{"formula": "amorphous oxide with a metal composition of In:Ga:Zn = 1:1:2", "case": "O atom (bonded to 1 In and 2 Ga; 3.51 Å from the defect) at an O vacancy (charge +2; the missing O was bonded to 1 Ga and 2 Zn; nearest metals Zn at 2.4 Å, Zn at 2.5 Å, Ga at 3.0 Å, Zn at 3.1 Å and Ga at 3.3 Å)", "xc": "DFT (r2SCAN)", "remark": "not checked against measurements; a learned potential made the glass; without the cell's charged background, about 0.2 eV higher per unit of positive charge; with the core hole its sign may differ", "initial-state O 1s binding-energy shift (relative to its element's mean in the defect-free film) [eV]": 0.85, "initial-state O 1s binding-energy shift (relative to the same atom without the defect) [eV]": 0.33}